Simulation summary

migration of Bi atoms through the bulk copper lattice was studied in DFT (r2SCAN) (remark: this method missed its lab check), where its Em of the substitutional Bi–Cu vacancy pair equals 0.91 eV.

Within r²SCAN molecular dynamics, one impact of a neutral 25 eV He atom on bare W(100) surface (perpendicular impact, aimed 1.63 Å laterally from a surface W atom at the very top and 1.06 Å from a deeper W atom 1.5 Å beneath the top, 0 K slab) (remark: the slab is thin for this impact; one trajectory, not a mean) is found to have a total kinetic energy of the atoms remaining at the end of the 382 fs trajectory of 7.55 eV, a final ΔE_pot (t = 382 fs) of 11.12 eV and an energy lost to the surrounding solid (modeled as damping) by the end of the simulation at 382 fs of 6.56 eV.

The band of the Si-F stretch of F bonded to Si (mixed with the antisymmetric Si-N stretch of NH bonded to two Si; motion of the slab's own bonds; 9 modes per cell) on β-Si3N4(0001) with 6.0 F and 6.0 NH per nm² (simulation cell of 1.5 nm²) was studied in rev-vdW-DF2, where its avg. bond length (stretching bonds) equals 1.614 Å.

Within r²SCAN on HSE06 geometries, the (N_{O}–Hf_{Zr}) defect complex in baddeleyite (ZrO2) (charge +2, spin 1/2, on the O site with 3 Zr at a mean 2.09 Å, about C1 symmetry, nucleus: N with 1 O at 1.38 Å, 1 Zr at 2.16 Å and 1 Hf at 2.24 Å, part of the defect and with the most spin) is found to have a ¹⁴N nuclear quadrupole coupling constant of -6.80 MHz and a spin density integrated over the atom's Voronoi cell of 0.759 electrons.

the ZrCl3⁻ + NiPr2 channel of dissociative attachment to ZrCl3(NiPr2) in the gas phase was studied in PBE0-D3(BJ)//ωB97X-D3(BJ) (remark: not checked against measurements; a ground state's spin is unsure), where its thermodynamic threshold (T = 0 K) equals 2.59 eV.

Within HSE06-D3(BJ)//r²SCAN+rVV10, the reaction GaBr* + F* + HBr(g) → GaBr2* + HF(g) at the added Ga atom (originally bonded to 6 F) on GaF3(01-12) with a single GaF3 unit added (cell area 2.01 nm²) (remark: not checked against measurements; a state may be metastable) is found to have a reaction energy of the ligand's uptake of -0.45 eV.

Within HISS, a vanadium atom occupying a Ga lattice site in β-Ga2O3 in C2/m (4-fold O-coordinated Ga site, mean distance 1.84 Å, total magnetic moment 0 μB for q = +2 and 1 μB for q = +1, metastable configuration for q = +1) (remark: such values missed their lab check) is found to have an E(q = +2, Req of q = +1) − E(q = +2, Req of q = +2) of 1.41 eV, a Huang–Rhys factor on the q = +2 potential energy surface, starting from the q = +1 structure of 27, a ħΩ (charge +2, +2/+1 configuration coordinate) of 47 meV, an E(q = +1, Req of q = +2) − E(q = +1, Req of q = +1) of 1.47 eV, a Huang–Rhys factor on the q = +1 potential energy surface, starting from the q = +2 structure of 28 and a ħΩ (charge +1, +2/+1 configuration coordinate) of 48 meV.

the reaction SiH3CH3* → CH3* + SiH3* on Si-terminated PtSi(011) (axes b < a < c) precovered with 17.7 Pt per nm² (A = 1.58 nm²) was studied in r²SCAN+rVV10//rev-vdW-DF2 (remark: the same calculation in rev-vdW-DF2 missed its lab check on clean surfaces' barriers; only an estimate, as no saddle converged; it binds differently on the clean surface), where its coverage-induced shift of the transition-state energy from its clean-surface value, both relative to the gas phase equals -0.83 eV.

Within CCSD(T)//ωB97X-D3(BJ), AlCl2(CH3C(NCH3)2) + e⁻ → AlCl2 + [CH3C(NCH3)2]⁺ (rearranged) + 2 e⁻, gas phase (Me-amd: N,N'-dimethylacetamidinato) (remark: not checked against measurements) is found to have a thermodynamic threshold (T = 0 K) of 13.63 eV.

an unsupported (10-10) nanosheet of 6 cation layers taken from the wurtzite polymorph of ZnO (P6_3mc) (2×1 cell, bare faces, 1 indium in place of zinc and 1 nitrogen in place of oxygen per 34 Å² cell, dopants in the second cation layer) was studied in LDA on r²SCAN+rVV10 geometries (remark: the same calculation in r2SCAN+rVV10 missed its lab check), where its segregation energy of In from the film's middle, negative if favorable equals -0.138 eV per In.

an orthorhombic (Pca2_1) Hf0.5Zr0.5O2(001) ferroelectric capacitor with W(110) electrodes at zero bias (8 cation planes thick, ordered alloy, bcc W strained to fit the film, abrupt single-domain model, polarization counted from cubic fluorite, with 1 O added for each outermost cation at its top interface, polarized toward the top interface) was studied in LDA on r²SCAN+rVV10 geometries (remark: not checked against measurements), where its change in conduction band offset at the top electrode relative to the stoichiometric interface equals -0.52 eV.

Ru(cyclo[CH2CHCHCHCHCH]) adsorbed on the Ru(10-15) surface pre-covered with O at 13.3 atoms per square nanometre (A = 1.35 nm²) was studied in r²SCAN+rVV10//rev-vdW-DF2 (remark: the same calculation in rev-vdW-DF2 missed its lab check on clean surfaces; the search may have missed a lower arrangement of the layer), where its energy of formation from Ru(s), CH4(g) and H2(g) equals 6.35 eV.

cubic BN (F-43m) doped with S on 6.25% of the N sites (5.3×10²¹ cm⁻³) (periodic dopants in charge state q = 0, undoped lattice parameters from r2SCAN, w/o SOC) was studied in DFT (r2SCAN) (remark: not checked against measurements), where its ratio of doped to pristine band group velocity at the Fermi level, with supercell folding corrected for equals 0.94, its Fermi-surface spectral weight of the unfolded band equals 91 %, its S character of the band at the Fermi surface equals 13 % and its site-projected band weight at the Fermi surface (replaced atom, before doping) equals 2.2 %.

The (H_{i}–C_{O}) defect complex in ordered Hf0.5Zr0.5O2 in Pc (at an O site coordinated by 2 Hf and 1 Zr (mean distance 2.11 Å), magnetic moment 1 μB in charge state 0 and 0 μB in charge state -1, metastable configuration in charge state -1) was studied in hybrid DFT (HSE06) (remark: one charge is never the lowest (negative U)), where its acceptor ionization energy (0/−1) equals 2.78 eV and its trap depth Ec − Et (0/−1) equals 2.84 eV.

Within PBEsol on HSE06 geometries, Ni_{Hf} in hafnon (HfSiO4) (charge -1, spin 3/2, about Cs symmetry, nucleus: O with 1 Si at 1.62 Å and 1 Hf at 2.09 Å, 2.35 Å from the atom with the most spin) is found to have an isotropic hyperfine parameter a for ¹⁷O of -12.6 MHz, a ¹⁷O dipolar hyperfine coupling T (A∥ = a_iso + 2T) of -8.55 MHz, a ¹⁷O quadrupole coupling constant of 3.63 MHz and a spin density integrated over the atom's Voronoi cell of 0.154 electrons.

Within DFT (r2SCAN), Mn on Ga's site next to a vacancy of N in wurtzite GaN in P63mc (net spin 5 μB at charge 0 and 4 μB at charge -1) (remark: this method missed its lab check) is found to have an acceptor ionization energy (0/−1) of 2.31 eV and a trap depth Ec − Et (0/−1) of 0.06 eV.